First-principles data

HISS run on Zr3Nb2MoN6 (space group P-6m2), neutral Mo vacancy, 48-atom cell finished: density of states within about 0.4 eV of the Fermi energy = 0.323 states/eV per atom
r²SCAN+rVV10+SOC run on Ag₅Al₇ (space group Pm), Cd incorporated on the Ag sublattice (site 1 of 4), 1 out of 10 finished: density of states within about 0.4 eV of the Fermi energy = 0.294 states/eV per atom
optB86b-vdW run on ZrAuGaSn (space group Pmmm) finished: density of states within about 0.4 eV of the Fermi energy = 0.454 states/eV per atom
r²SCAN+rVV10 run on Sc2PAs (space group P4/mmm), Sb substituting for As, 1 in 8 finished: density of states within about 0.4 eV of the Fermi energy = 0.114 states/eV per atom
WC run on PtPd12Bi3 (space group P4/mmm), neutral Pt-on-Pd antisite (site 3 of 5), 32-atom cell finished: density of states within about 0.4 eV of the Fermi energy = 0.812 states/eV per atom
HSEsol run on Ti6CuAl (space group P-6m2), neutral Ti interstitial, 24-atom cell finished: density of states within about 0.4 eV of the Fermi energy = 0.737 states/eV per atom
r2SCAN meta-GGA run on Sc2ZrS3 (space group P63/mmc), neutral Sc interstitial, 36-atom cell finished: density of states within about 0.4 eV of the Fermi energy = 0.490 states/eV per atom
MGGAC run on Mg₃HfPd₄ (space group I4/mmm), neutral Hf-site vacancy, supercell of 32 atoms finished: density of states within about 0.4 eV of the Fermi energy = 0.482 states/eV per atom
HSE06 hybrid DFT run on TaNbNi₂ (space group Imma) finished: density of states within about 0.4 eV of the Fermi energy = 0.452 states/eV per atom, G_VRH = 87.76 GPa, Hill-averaged Young's modulus = 232.4 GPa, highest Γ-point phonon frequency of the simulation cell = 249.8 cm-1, enthalpy of mixing ΔH_mix from the P4/nmm end members TaNi and NbNi = -0.733 meV/atom, Poisson's ratio (Hill) = 0.324
HSE12 run on Zr₂TiGa₂ (space group C2/m) finished: density of states within about 0.4 eV of the Fermi energy = 0.539 states/eV per atom
vdW-DF-cx run on ZrPdAl5 (space group P4/mmm), Zn substituting for Al (11-fold site), 1 in 20 finished: density of states within about 0.4 eV of the Fermi energy = 0.371 states/eV per atom
GGA-PBEsol run on Mn₃FeAl₂B₄ (space group Cm) finished: density of states within about 0.4 eV of the Fermi energy = 0.540 states/eV per atom, spin polarization near the Fermi level = 17.12 %, maximum site-projected spin moment = 1.169 μB, enthalpy of mixing ΔH_mix from the Cmmm end members Mn₂AlB₂ and Fe₂AlB₂ = 3.257 meV/atom